Simulation summary

Task: estimate the r2SCAN+U+rVV10 result for C$_{3}$H$_{7}$MnNO$_{6}$ [#33].
Answer: magnitude of the Mn quadrupole coupling constant 10.9 MHz and highest-frequency Mn NQR line 3.06 MHz

Task: estimate the DFT-r2SCAN result for C16 NiZr$_{2}$ [#140].
Answer: magnitude of the Ni quadrupole coupling constant 0.195 MHz and highest-frequency Ni NQR line 0.097 MHz